When the reaction O-AlH2(NEtMe2)* + NH3 → O-AlH(NH2)(NEtMe2)* + H2 (co-reactant's ligand exchange; following O-H* + AlH3(NEtMe2) → O-AlH2(NEtMe2)* + H2; the grafted Al is bonded to one O of the surface) on α-cristobalite SiO2(101) with 4.9 single silanols per nm² (1.63 nm² cell) is calculated with RPBE//r2SCAN+rVV10 (remark: not checked against measurements), the adsorption energy prior to reaction (negative values indicate binding) is -0.24 eV, the overall reaction energy ΔE (isolated reactants → isolated products) is -0.60 eV, the reaction energy ΔE at the best site sampled, with reactants and products at infinite separation is -0.62 eV, the relative energy of the adsorbed product state before desorption (separated reactants = 0) is -0.58 eV and the desorption energy E_des of the gaseous product is -0.02 eV.